Q: What does DFT (PBEsol) give for YAg2Au2In (Imm2) (remark: doubtful: it includes the strain energy of another functional's geometry)?
A: The E_mix (ref. YAg4In and YAu4In, both F-43m) is -29.34 meV per atom.